DFT results

Sc2Mg2Tc in I4/mmm
functional: DFT (r2SCAN)
average Bader volume of Sc: 13.1 Å^3
average Bader volume of Mg: 22.6 Å^3
average Bader volume of Tc: 32.8 Å^3

C19H15FO2 in #2
functional: r2SCAN+rVV10
average Bader volume of C: 10.2 Å^3
average Bader volume of H: 6.1 Å^3
average Bader volume of O: 17.5 Å^3
average Bader volume of F: 15.2 Å^3

Sn3AlCa4 in #25
functional: DFT (r2SCAN)
average Bader volume of Ca: 16.3 Å^3
average Bader volume of Al: 36.6 Å^3
average Bader volume of Sn: 45.8 Å^3

VScMgO4 in #12
functional: r2SCAN+U
average Bader volume of Mg: 5.4 Å^3
average Bader volume of Sc: 8.1 Å^3
average Bader volume of V: 8.0 Å^3
average Bader volume of O: 14.4 Å^3

TlSm3C in #221
functional: DFT (r2SCAN)
average Bader volume of Sm: 21.3 Å^3
average Bader volume of Tl: 45.9 Å^3
average Bader volume of C: 18.1 Å^3

Ta15Ba2O32 in #148
functional: DFT (r2SCAN)
average Bader volume of Ba: 24.5 Å^3
average Bader volume of Ta: 10.3 Å^3
average Bader volume of O: 13.2 Å^3

InAu2AgMg2Y3 in #38
functional: DFT (r2SCAN)
average Bader volume of Y: 16.9 Å^3
average Bader volume of Mg: 8.1 Å^3
average Bader volume of Ag: 36.0 Å^3
average Bader volume of Au: 37.5 Å^3
average Bader volume of In: 27.2 Å^3

CrVB in #62
functional: DFT (r2SCAN)
average Bader volume of V: 9.2 Å^3
average Bader volume of Cr: 10.0 Å^3
average Bader volume of B: 10.4 Å^3